We ran HISS on Ga2SiSe (110) (I-42d, #122) (6.0 Å thick) and found that its theoretical band gap is 0.99 eV. We ran MS-B86bl on a (010)-oriented surface of WAs2 (tungsten diarsenide) (Cmc21, #36) (5.9 Å thick) and found that its theoretical band gap is 0.00 eV.